Calculated properties

Q: What does HSE06 give for the (010) surface plane of Mo5Ti3 (space group C2/m) (6.7 Å thin film)?
A: The work function Φ is 4.8 eV.

Q: What does PBEsol give for a (110) surface slab of La4Mg3Sc (~11 Å thick, outermost La replaced by Y)?
A: The work function Φ is 3.3 eV.

Q: What does r2SCAN+SOC give for the (100) surface plane of InLa4Te3 (space group I4/mmm) (6.4 Å thin film)?
A: The work function Φ is 3.2 eV.

Task: estimate the r²SCAN result for the (10-11) surface plane of Co6W7 (space group R-3m) (8.1 Å thin film).
Answer: work function Φ 4.6 eV

Q: What does HSE06 give for the (11-20) surface plane of Ga4MgSr (space group P-6m2) (6.6 Å thin film)?
A: The work function Φ is 3.4 eV.

Task: estimate the PBEsol result for the (001) surface plane of CrB-type SiY (5.7 Å thin film).
Answer: work function Φ 3.2 eV

Q: What does PBEsol give for the (110) surface plane of AgAuIn (space group I4mm) (10.1 Å thin film)?
A: The work function Φ is 4.5 eV.

Q: What does PBEsol give for the (010) surface plane of NbNiPZr (space group P21/m) (3.6 Å thin film)?
A: The work function Φ is 3.6 eV.

Q: What does PBEsol give for the (11-20) surface plane of LaRhSr2 (space group R3m) (10.4 Å thin film)?
A: The work function Φ is 2.6 eV.

Q: What does PBEsol give for the (010) surface plane of CaCuIn2 (space group Cmcm) (5.3 Å thin film)?
A: The work function Φ is 3.2 eV.

Q: What does HSE06 give for the (100) surface plane of AsRh2SiSr (space group I4mm) (8.2 Å thin film)?
A: The work function Φ is 3.9 eV.

Q: What does r2SCAN+SOC give for the (10-10) surface plane of BaRh2Zn (space group R-3m) (7.7 Å thin film)?
A: The work function Φ is 3.4 eV.

Q: What does r²SCAN give for the (001) surface plane of CoSe2 (space group Fd-3m) (11.9 Å thin film)?
A: The work function Φ is 5.4 eV.

Q: What does HSE12 give for the (11-20) surface plane of BaGa2Ir (space group R-3m) (4.3 Å thin film)?
A: The work function Φ is 2.6 eV.

Task: estimate the WC result for the (110) surface plane of Ni2PdSc3 (space group P4/mmm) (9.0 Å thin film).
Answer: work function Φ 3.0 eV

Q: What does PBEsol give for the (001) surface plane of Ag8Rh (space group I4/mmm) (4.1 Å thin film)?
A: The work function Φ is 4.7 eV.